HSE06 hybrid DFT run on CuAsSe₂ (Pna2₁) finished: theoretical least direct gap = 0.71 eV, theoretical band gap with spin-orbit coupling = 0.57 eV, theoretical least direct gap with spin-orbit coupling = 0.67 eV
HSE06 hybrid DFT run on CuSbF5 (C2/c) finished: theoretical least direct gap = 4.61 eV, theoretical band gap with spin-orbit coupling = 4.50 eV
HSE06 hybrid DFT run on RbAgPb₂Br₆ (R3) finished: theoretical least direct gap = 3.46 eV, theoretical band gap with spin-orbit coupling = 2.32 eV, theoretical least direct gap with spin-orbit coupling = 2.38 eV
HSE06 hybrid DFT run on Al2SeSBr2 (Cm) finished: theoretical least direct gap = 4.12 eV, theoretical band gap with spin-orbit coupling = 4.00 eV, theoretical least direct gap with spin-orbit coupling = 4.00 eV
HSE06 hybrid DFT run on SnP₇ (P2₁/c) finished: theoretical least direct gap = 1.39 eV, theoretical band gap with spin-orbit coupling = 1.02 eV, theoretical least direct gap with spin-orbit coupling = 1.38 eV
HSE06 hybrid DFT run on UCoH6 (R-3m) finished: theoretical least direct gap = 0.45 eV
r2SCAN+rVV10 run on Cs3BaSr2Cl9 (P-3m1) finished: theoretical least direct gap = 5.58 eV
HSE06 hybrid DFT run on TlCdAsBr₆ (P312) finished: theoretical least direct gap = 3.36 eV, theoretical band gap with spin-orbit coupling = 2.89 eV, theoretical least direct gap with spin-orbit coupling = 3.26 eV
HSE06 hybrid DFT run on NaAcNbN₃ (C2/c) finished: theoretical least direct gap = 1.87 eV, theoretical band gap with spin-orbit coupling = 1.71 eV, theoretical least direct gap with spin-orbit coupling = 1.84 eV
HSE06 hybrid DFT run on brownmillerite Sr₂MnGaO₅ finished: theoretical least direct gap = 3.01 eV
HSE06 hybrid DFT run on FrMnF₃ (Pm3̄m) finished: theoretical least direct gap = 5.91 eV, theoretical band gap with spin-orbit coupling = 5.86 eV
HSE06 hybrid DFT run on AgScGeS3 (Pnma) finished: theoretical least direct gap = 1.79 eV, theoretical band gap with spin-orbit coupling = 1.69 eV
HSE06 hybrid DFT run on CrTa₂O₅N (Cmmm) finished: theoretical least direct gap = 2.99 eV, theoretical band gap with spin-orbit coupling = 2.90 eV
HSE06 hybrid DFT run on C15H22N2 (P21) finished: theoretical least direct gap = 3.66 eV, theoretical band gap with spin-orbit coupling = 3.64 eV
HSE06 hybrid DFT run on Ca₂Ti₆O₁₁N₂ (Cm) finished: theoretical least direct gap = 3.73 eV, theoretical band gap with spin-orbit coupling = 3.69 eV
HSE06 hybrid DFT run on Fr₂RbGdF₆ (Fm3̄m) finished: theoretical least direct gap = 7.54 eV, theoretical band gap with spin-orbit coupling = 7.33 eV
HSE06 hybrid DFT run on Ra₂PuAmO₆ (Fm3̄m) finished: theoretical least direct gap = 1.33 eV
HSE06 hybrid DFT run on C26H10F2N4S2 (P-1) finished: theoretical least direct gap = 0.93 eV, theoretical band gap with spin-orbit coupling = 0.89 eV
HSE06 hybrid DFT run on YMnInS₃ (Pnma) finished: theoretical least direct gap = 1.80 eV
HSE06 hybrid DFT run on monoclinic Nb₁₂WO₃₃ finished: theoretical least direct gap = 3.58 eV, theoretical band gap with spin-orbit coupling = 3.44 eV, theoretical least direct gap with spin-orbit coupling = 3.58 eV
HSE06 hybrid DFT run on InPo (R3m) finished: theoretical least direct gap = 0.09 eV, theoretical band gap with spin-orbit coupling = 0.06 eV, theoretical least direct gap with spin-orbit coupling = 0.14 eV
r2SCAN+rVV10 run on ordered In₀.₅Al₀.₅F₂ (C2/m) finished: theoretical least direct gap = 2.35 eV
HSE06 hybrid DFT run on RbCoTeO₆ (P312) finished: theoretical least direct gap = 2.22 eV, theoretical band gap with spin-orbit coupling = 2.14 eV
HSE06 hybrid DFT run on Ac₂PuO₆ (Pnnm) finished: theoretical least direct gap = 2.79 eV